Rb2GeCl2Br4 (space group C2/m, #12) by HSE06 hybrid DFT → calculated electronic band gap 2.04 eV
Ta3Mo (space group P4/nmm, #129) by HSE06 hybrid DFT → calculated electronic band gap 0.00 eV